Calculated properties

We ran HSE06-D3(BJ)//r2SCAN+rVV10 on the reaction Sn(NMe2)4 → Sn(NMe2)3* + NMe2* (dissociative adsorption) on bare α-quartz SiO2(0001), closed by siloxane bridges (1.44 nm² cell) (remark: not checked against measurements) and found that its adsorption energy of the reactant before it reacts (negative values mean binding) is -0.77 eV.

We ran HSE06-D3(BJ)//r2SCAN+rVV10 with a ωB97M-V cluster correction on the etch step (*Si)(*SiH)2Si• + SF4(g) → (*Si)(*SiH)2SiF + SF3(g) (the dangling bond taking F from SF4) on Si(110), with one H on each top Si atom (1.25 nm² cell) (remark: not checked against measurements) and found that its ΔE_ads prior to reaction (< 0 when bound) is -0.19 eV.